DFT results

Within vdW-DF2, Zr₅NbB₃C₂ (space group C2/m, #12) (remark: doubtful: it includes the strain energy of another functional's geometry) is found to have an energy of mixing from Zr5NbC5 and Zr5NbB5 in the C2/m structure of -32.61 meV/atom.